Simulation summary

We ran r2SCAN+rVV10 on tetragonal Hf0.5Zr0.5O2:Ti (P42/nmc, Ti at 6.25% of cations) (polar-phase (001) in-plane lattice, ε∥ = -2%, this phase in its lowest-energy epitaxial orientation, single quasirandom Hf15Zr15Ti2O64 supercell) and found that its average Bader charge per Ti atom is 2.33 e, its average Bader charge per Hf atom is 2.74 e, its average Bader charge per Zr atom is 2.70 e and its average Bader charge per O atom is -1.35 e.